{"compound": "H interstitial near the o-Hf0.5Zr0.5O2(100)/a-Al2O3 interface", "system": "0.1 Å into the amorphous Al2O3 from interface 1, bonded to 1 O at charge +1, bonded to 2 Al at charge -1", "method": "HISS", "remark": "one site in one model; a metastable level in HSE06; the H stays a proton, with its electrons on the stack's own atoms; its depth differs with its charge; the same calculation in HSE06 missed its lab check", "E_t − E_V (0/-1, o-Hf0.5Zr0.5O2) [eV]": 3.64}
{"compound": "O interstitial near the o-Hf0.5Zr0.5O2(100)/a-SiO2 interface", "system": "0.8 Å into the amorphous SiO2 from interface 2, bonded to 1 O + 1 Si at charge +2, bonded to 1 Hf + 2 Si at charge -2", "method": "TASK", "remark": "one site in one model; a metastable level in HSE06; the same calculation in HSE06 missed its lab check", "E_t − E_V (0/-1, o-Hf0.5Zr0.5O2) [eV]": 2.58}